compound & method & remark & segregation energy from its most stable site in bulk Cu (negative if bound) [eV] \\
\hline
GB diffusion of Ni in the Σ5 (310)[001] symmetric tilt GB of fcc Cu & GGA-PBEsol & the same calculation in r2SCAN missed its lab check & 0.00 \\